crystal; symmetry; system; theory; remark; result
Si0.5Ge0.5(100)-(2×1), with one H on each dimer atom, then modified (added HF: 1.6 per nm²); -; recoil ejection of H from the surface, kick along the outward normal to the H atom, which has 1 H-Ge bond to the surface and is outermost, 1.22 nm² cell at 0 K, one trajectory after a recoil of 3.326 eV; r2SCAN molecular dynamics; -; "ΔE_pot(t = 2.26 fs) 1.02 eV; ΔE_pot(t = 5.24 fs) 2.27 eV; ΔE_pot(t = 9.7 fs) 2.81 eV; ΔE_pot(t = 16.01 fs) 3.03 eV"
monoclinic hafnium oxide; -; W(Hf)–Zr(Hf) center, charge 0, spin 1, about C1 symmetry, nucleus: Hf with 7 O at 2.04 to 2.25 Å, 3.41 Å from the atom with the most spin; DD-PBE0 on HSE06 geometries; -; integrated spin magnetization in the atom's Voronoi volume 0.005 electrons
Si dangling bond (backed by two Si and one O) with added O near the interface of Al2O3 on Si(001); -; 0.6 Å from the bottom Al2O3/Si(001) interface (interface 2), on the Si side; HSE06 hybrid DFT; "one site in one model; the site was built around H, so may be tight; a lower structure may be missing; the passivant also bonds to other atoms; not checked against measurements"; "energy gain on capture of a free O atom (positive if bound) without change of the charge state -1 7.53 eV; Eb vs. free O atom (EF = EV of Si, positive if bound) 6.72 eV; BE relative to gas-phase atomic O (EF = (EC + EV)/2 of Si, positive = favorable binding) 7.53 eV; oxygen binding energy referenced to the free atom for a Fermi level at the silicon conduction band edge (positive when bound) 7.53 eV"
zinc oxide; -; Ga(Zn)–V(O) center, M_tot = 1 μ_B at q = +2, M_tot = 0 μ_B at q = +1; HSE06 + one-dimensional multiphonon theory; "one charge is never the lowest (negative U); the pair isn't bound at some charges; such values missed their lab check badly, and real capture can be far faster"; "hole capture cross-section σp at 300 K via direct multiphonon emission, defect charge q = +1 before capture 1.9e-19 cm²; hole capture cross-section σp at 150 K via direct multiphonon emission, defect charge q = +1 before capture 2.4e-20 cm²; hole capture cross-section σp at 450 K via direct multiphonon emission, defect charge q = +1 before capture 4.7e-19 cm²; hole capture coefficient Cp at 300 K by direct multiphonon capture, initial charge state +1 1.7e-12 cm³/s; apparent activation energy Eσ for hole capture at charge +1, from the cross-section near 300 K 0.06 eV"
gaseous TeO2(OH); -; name: hydroxodioxotellurium; G0W0@ωB97X-D3(BJ)//ωB97X-D3(BJ); not checked against measurements; "EB of occupied level 7 (numbered from the HOMO, degenerate levels grouped) 13.3 eV; EB of occupied level 8 (numbered from the HOMO, degenerate levels grouped) 14.6 eV; EB of occupied level 9 (numbered from the HOMO, degenerate levels grouped) 14.8 eV; EB of occupied level 10 (numbered from the HOMO, degenerate levels grouped) 15.1 eV; EB of occupied level 11 (numbered from the HOMO, degenerate levels grouped) 15.5 eV; EB of occupied level 12 (numbered from the HOMO, degenerate levels grouped) 17.2 eV"
amorphous Ga2O3; -; "O atom (bonded to 3 Ga; 3.57 Å from the defect) at an O vacancy (charge +2; the missing O was bonded to 3 Ga; nearest metals Ga at 1.9 Å, Ga at 2.2 Å, Ga at 2.9 Å, Ga at 3.0 Å and Ga at 3.2 Å)"; r2SCAN meta-GGA; "such values missed their lab check; a learned potential made the glass; includes a lasting rearrangement of the glass"; "¹⁷O quadrupolar coupling constant C_Q -4.05 MHz; η (EFG) 0.82"
corundum (alumina); -; Co(i), q = 0, S = 1/2, approximately C1 symmetry; PBEsol on HSE06 geometries; this charge is never the stable one; "summed spin population Σρ(Al) -0.05 electrons; summed spin population Σρ(Co) 0.98 electrons; summed spin population Σρ(O) 0.07 electrons"
hydroxylated rutile SnO2(110), with 4.7 terminal OH and 4.7 bridging OH per nm²; -; etch step *Sn + *OH + HBr(g) → *Sn-Br + H2O(g) (HBr turning OH into H2O), 1.29 nm² surface cell; RPBE//r2SCAN+rVV10; "not checked against measurements; a higher saddle may lie on the way; a lower path may exist; sensitive to the slab's thickness; the saddle covers only a later part of the step"; TS energy relative to isolated reactants 0.58 eV
boron nitride; F-43m; O(N)–S(N) center, charge +1, spin 1/2, about Cs symmetry, nucleus: N with 4 B at 1.53 to 1.58 Å, 4.0 Å from the atom with the most spin; HSE06 hybrid DFT; this charge is never the stable one; "isotropic ¹⁴N hfcc 11.4 MHz; ¹⁴N dipolar HFCC A_dip (A∥ = A_iso + 2A_dip) 0.56 MHz; integrated spin magnetization in the atom's Voronoi volume 0.013 electrons; l = 0 projected spin population in the atom's PAW sphere 0.003 electrons; site-projected net spin of p character (PAW sphere) 0.006 electrons"
surface-bound MoOBr3 on silicon-terminated Mo5Si3(110); -; -; RPBE//rev-vdW-DF2; the same calculation in rev-vdW-DF2 missed its lab check on binding energies; "harmonic free energy of adsorption at 10 Pa and 200 °C -0.18 eV; harmonic free energy of adsorption at 10 Pa and 300 °C 0.14 eV; harmonic free energy of adsorption at 10 Pa and 400 °C 0.46 eV"
C_i near the a-HfO2/a-InGaZn4O7 interface; -; 4.5 Å into the amorphous InGaZn4O7 from interface 2, bonded to 3 O at charge +4, bonded to 1 Ga + 2 O at charge +2; HISS; "one site in one model; shallow levels aren't counted"; "stable charge state at the VBM of amorphous InGaZn4O7 4 e; stable charge state with the Fermi level at the conduction band minimum of a-InGaZn4O7 2 e"
GeH4 on a (2×1)-O overlayer at threefold hollows on W(110), θ_O = 1/2 ML; -; molecular adsorbate, areal density 0.88 nm⁻²; rev-vdW-DF2; "not checked against measurements; at best metastable, as a reacted form is lower in r2SCAN+rVV10"; electronic adsorption energy ΔE_ads, exothermic negative -0.38 eV
Al3Hf; I4/mmm; isolated [110] nanowire with a diameter of 0.48 nm, made, D0₂₂ phase, 6 atoms per 1D unit cell, Al4Hf2; PBEsol on rescaled r2SCAN geometries; "not checked against measurements; partly reconstructed from the ideal cut"; "E − E_bulk per atom (0 K, μ of excess atoms set to that of metallic Hf) 1.754 eV per atom; nominal-area surface energy γ (0 K, excess atoms at the chemical potential of bulk Hf metal) 2.01 J/m²"
A-type lanthanum oxide; -; N(O)–Si(La) center, charge -1, spin 1/2, on the O site with 4 La at a mean 2.39 Å, about C1 symmetry, nucleus: La with 7 O at 2.33 to 2.85 Å, 3.76 Å from the atom with the most spin; DD-PBE0 on HSE06 geometries; "this charge is never the stable one; the cell is far too small for this state"; integrated spin magnetization in the atom's Voronoi volume 0.117 electrons
Ru(C6H6)(chd) adsorbed on Ru(10-15) precovered with 5.9 O per nm²; -; 1.69 nm² cell, chd: 1,3-cyclohexadiene; rev-vdW-DF2; "this method missed its lab check on clean surfaces; the layer rearranges into a higher form than its reference, and a lower one may exist; an adsorbate's ring lies on the surface, and has nearly left its metal; an adsorbed state may be short-lived; the search may have missed a lower arrangement of the layer"; shift in adsorption energy vs. the clean surface (positive if weaker) 0.83 eV
bixbyite-phase In2O3(111) after hydroxylation, with 3.4 OH/nm² in bridging positions; -; "surface O atom (bonded to 2 H and In; donating 2 H bonds to O; 0.7 Å above the adsorbate-free surface's top heavy atom) beside reacted hexafluoroacetylacetone (enol) (split into C5HF6O2 (on In) and H (on O)), areal coverage of 0.56 per square nanometer"; PBEsol ΔSCF on r2SCAN+rVV10 geometries; "its lab check passed, but had no case like this; other products may be lower"; "O 1s core ionization energy (relative to the vacuum level of the surface with no adsorbate, calibrated using one experimental peak) 537.99 eV; EB(O 1s) − EB(substrate O 1s) 3.93 eV"
InGaZnO4 (R3m) containing 1.4×10²¹ cm⁻³ of Sc_Zn defects (11.1% of Zn sites); -; Ga/Zn layer-ordered crystal, periodic neutral dopants, pristine r2SCAN cell, no SOC; r2SCAN meta-GGA; the same calculation in HSE06 missed its lab check; "Fermi level position with respect to the valence band edge (EF − Ev) 3.234 eV; optical band gap widening 1.498 eV; m*_opt (electrons) 0.472 m_0; bare free-carrier plasmon energy 2.00 eV"
gaseous BMe2(NHtBu); -; name: (tert-butylamino)dimethylborane; binary-encounter-Bethe (BEB) theory on Hartree-Fock orbitals with an ωB97M-V threshold; this method missed its lab check; maximum total electron ionization cross section σ_max 20.3 Å²
α-cristobalite SiO2(101) with 4.9 single silanols per nm²; -; "reaction O-BCl2* + H2 → O-BHCl* + HCl (co-reactant's ligand exchange; following O-H* + BCl3 → O-BCl2* + HCl; the grafted B is bonded to one O of the surface), 1.63 nm² cell"; r2SCAN+rVV10; -; new B-H bond length in the product 1.19 angstrom
gas-phase dissociative ionization e⁻ + TaCl(NMe2) → TaCl + NMe2⁺ (rearranged) + 2 e⁻; -; -; CCSD(T)//ωB97X-D3(BJ); "not checked against measurements; a ground state's spin is unsure"; thermochemical onset at 0 K 10.03 eV
AlAs (space group F-43m) doped with Ge to 1.4×10²¹ cm⁻³ (6.25% substitution of Al); -; neutral dopants arranged periodically, fixed undoped r2SCAN cell, without spin-orbit interaction; TASK on r2SCAN geometries; "not checked against measurements; other states lie between the host-like edges"; calculated change in Eg with doping (host-like valence edge to host-like conduction edge) -0.022 eV
m-Hf0.5Zr0.5O2 (111) slab in vacuum (P21/c, 6 cation layers); -; Hf and Zr in alternate planes, bare, 2 Gd on Hf sites and 1 O vacancy per 49 Å² cell, dopants in the second cation layer; one-shot HSE06 on r2SCAN+rVV10 orbitals and geometries; not checked against measurements; energy of solution of bixbyite Gd2O3 with formation of monoclinic HfO2 0.029 eV per Gd
amorphous Ga-Zn oxide (Ga:Zn = 1:2); -; "O atom (bonded to 1 Ga and 3 Zn; 3.42 Å from the defect) at an O vacancy (charge 0; the missing O was bonded to 1 Ga and 2 Zn; nearest metals Ga at 1.5 Å, Zn at 1.5 Å, Zn at 2.1 Å, Ga at 3.2 Å and Zn at 3.4 Å)"; HSE06 on r2SCAN geometries; "such values missed their lab check; a learned potential made the glass"; ¹⁷O quadrupolar coupling constant C_Q 1.44 MHz
SiHCl3 adsorbed at 5.7 Cl nm⁻² precoverage on the Ni-terminated δ-Ni2Si(100) surface (axes b<a<c); -; surface cell area 1.05 nm²; RPBE//rev-vdW-DF2; "the same calculation in rev-vdW-DF2 missed its lab check on clean surfaces; an adsorbed state may be short-lived; it may split as it lands"; shift in adsorption energy vs. the clean surface (positive if weaker) 1.09 eV
surface reaction H2O2_ads → OOH_ads + H_ads on Rh(111) with 3.0 × 10¹⁴ cm⁻² of preadsorbed PF3; -; surface cell area 1.01 nm²; r2SCAN+rVV10//rev-vdW-DF2; "the same calculation in rev-vdW-DF2 missed its lab check on clean surfaces' barriers; any barrier to entering the layer is left out; only an estimate, as no saddle converged; the slab's lower magnetic state isn't used; further bonds break past the saddle"; ETS − E(gas-phase reactant) -0.41 eV
gaseous TaF2(OH); -; name: difluoro(hydroxo)tantalum; binary-encounter-Bethe (BEB) theory on G0W0 levels//ωB97X-D3(BJ); not checked against measurements; "electron collisional ionisation rate coefficient in a Maxwellian plasma with kT_e = 2 eV 8.7e-16 m³/s; electron collisional ionisation rate coefficient in a Maxwellian plasma with kT_e = 3 eV 4.1e-15 m³/s; electron collisional ionisation rate coefficient in a Maxwellian plasma with kT_e = 5 eV 1.7e-14 m³/s; electron collisional ionisation rate coefficient in a Maxwellian plasma with kT_e = 10 eV 7.1e-14 m³/s"
gaseous GaCl2(OSiMe3); -; name: dichloro(trimethylsiloxo)gallium; binary-encounter-Bethe (BEB) theory on G0W0 levels//ωB97X-D3(BJ); this method missed its lab check; maximum total electron ionization cross section σ_max 23.2 Å²
first TS of aqueous Si–N scission in the silicon nitride cluster model Si(NH2)(OH)2–NH2 by HF with added HCl; -; "3 further explicit waters, etchant at 1 mol/L, its parts already together, associative path; at this point: Si-F forms and H transfer"; ωB97M-V/SMD//B3LYP-D4; -; "Si(central)–N(leaving) Wiberg index 0.52; q_IAO(central Si) 1.86 e; intrinsic atomic orbital (IAO) charge of the departing nitrogen -0.79 e; Wiberg bond index of the forming Si–F bond 0.19"
4H-SiC(0001) surface with each topmost Si atom terminated by one OH group; -; "band of the torsion of OH bonded to Si (mixed with the motion of the slab's own bonds; 2 modes per cell) at the reacting site before the step O-H* + MoO2Cl2 → O-MoO2Cl* + HCl, cell area 1.0 nm²"; DFT (PBEsol); "not checked against measurements; an idealized termination; less sure, as it couples to atoms that were held; rough, from few k-points"; IR band intensity per simulation cell (sum over both field directions parallel to the surface) 130 km/mol
aluminum arsenide; F-43m; strained along the (100) plane normal, no lateral cell relaxation; r2SCAN meta-GGA; -; stiffness of the softest long-wavelength acoustic mode at a tensile strain of 33% 4.2 GPa
pentatitanium trisilicide; P63/mcm; bound B–vacancy pair, with the vacancy on the Ti site,, the lowest of the inequivalent Ti sites, B next to 1 Si and 8 Ti, one Si atom moved from its own site to a site of Ti, including the vacancy's formation, B taken from B2H6 with release of H2, removed Ti referred to the pure element; r2SCAN meta-GGA; "not checked against measurements; a site further from the vacancy may bind it more"; "solution energy E_sol excluding zero-point energy 3.02 eV; zero-point-corrected energy of solution ΔE_sol 2.65 eV"
interstitial oxygen close to the interface between HfO2 and GaN(0001); -; 4.4 Å into amorphous HfO2 from interface 2 (N face, (000-1), of GaN against HfO2), bonded to 3 Hf + 1 O at charge 0 and to 4 Hf at charge -2; TASK; "one site in one model; includes a wider rearrangement of the stack; not converged with the cell's size; the same calculation in HSE06 missed its lab check"; trap energy ET − EV for the 0/-2 transition, with respect to the GaN valence band 0.45 eV